Ba2SrZr3O9 (space group Cmmm) / DFT-PBEsol / electron effective mass: 0.49 mₑ
ordered Hf0.5Zr0.5O2 (space group Pmmn), biaxially strained by -2% in the (001) plane / revTPSS / electron effective mass: 0.98 mₑ
Ga6P5As (space group P-4m2) / revPBE (remark: doubtful) / electron effective mass: 0.31 mₑ
rhombohedral perovskite HgTiO3 (space group R-3c) / DFT-PBEsol / electron effective mass: 0.42 mₑ